First-principles data

At the DFT-PBE level, hexagonal germania (space group P6422) shows a heat of formation of -1.52 eV per atom. Measurements on GeO2 (phase not stated) find a formation enthalpy of -539.2 kJ/mol.
At the DFT-PBEsol level, La_Ba in rock salt barium sulfide (space group Fm-3m) (6.25% La) shows a computed widest band gap in the vicinity of the Fermi level of 1.941 eV and a computed energy separation between the highest filled and lowest empty states of 0.000 eV. Experimentally, undoped BaS (rock salt, Fm-3m) has a band gap of 3.8 eV.